Q: What does r²SCAN + spin-orbit coupling give for intermetallic FeRuRh2 (P4/mmm)?
A: The magnetic anisotropy constant is -1.88 MJ/m³ and the magnetic anisotropy energy is -0.63 meV per magnetic atom.

Q: What does hybrid DFT (HSE06) give for K3PO4·7H2O (P2_1)?
A: The calculated least direct gap is 6.30 eV and the calculated band gap with spin-orbit coupling is 6.30 eV.

Task: estimate the DFT (r2SCAN) result for SbAs2P (P4mm).
Answer: interband ε2 (3 eV) 13 and interband ε2 (5 eV) 5.0

Task: estimate the hybrid DFT (HSE06) result for BiICl2 (C2/m).
Answer: calculated band gap 3.35 eV

Q: What does DFT (r2SCAN) give for lithium uranium niobium oxide (LiUNbO6) (P2_1/c)?
A: The elastic constant (C11) is 122 GPa, the elastic constant (C12) is 43.3 GPa, the elastic constant (C13) is 39.7 GPa, the elastic constant (C22) is 281 GPa, the elastic constant (C23) is 120 GPa and the elastic constant (C33) is 249 GPa.

Q: What does DFT (r2SCAN) give for scandium magnesium carbide (Sc3MgC) (C2/m)?
A: The mean Bader charge (Sc) is 1.09 e, the mean Bader charge (Mg) is -0.80 e and the mean Bader charge (C) is -2.48 e.

Q: What does r²SCAN+rVV10 give for BaZnBiAs (I4/mmm)?
A: The states at the Fermi level is 0.12 per eV per atom.

Task: estimate the hybrid DFT (HSE06) result for rubidium platinum uranium selenide (RbPtUSe3) (Cmcm).
Answer: calculated band gap 0.00 eV